crystal	system	method	remark	Gibbs free energy of association of the separated reactants into the reactant complex at 25 °C [kJ mol⁻¹]	ΔG_TS1 referenced to the separate reactants (Si–F bond making and H transfer, T = 25 °C) [kJ mol⁻¹]	relative Gibbs energy of intermediate 1 (adduct, 25 °C, separated reactants = 0) [kJ mol⁻¹]	relative free energy at 25 °C of the adduct formed as the second intermediate, with the sum of the isolated reactants set to zero [kJ mol⁻¹]	free energy at 25 °C of the third activated complex (cleavage of the Si-O bond) with the separated reactants taken as zero [kJ mol⁻¹]	product-complex free energy at 25 °C, referenced to the free reactants [kJ mol⁻¹]
the aqueous cleavage of the Si-O bond of Si(OH)2-O in the ring Si(OH)2O(SiH2O)3 (a cluster model of SiO2) by HF2⁻ with NH4⁺	3 further explicit waters, etchant at 1 mol/L, its parts already together, associative path	LC-ωPBE-D3(BJ)/SMD//B3LYP-D4	this method missed its lab check	16.1	46.8	33.0	45.6	48.2	15.4